According to r²SCAN+rVV10, a neutral S atom on N's site in H-covered GaN(0001) surface (three out of four top-layer atoms carry H, 1.05 nm² simulation cell) (remark: the polar slab has an unscreened field; the reference has a trapped carrier, so it depends on that one's depth) has a q(S) from Bader partitioning, layer 2 of -1.02 e, a net Bader charge of the sulfur atom in the fourth atomic layer of -1.06 e and a Bader charge of S in the sixth atomic layer of -1.06 e.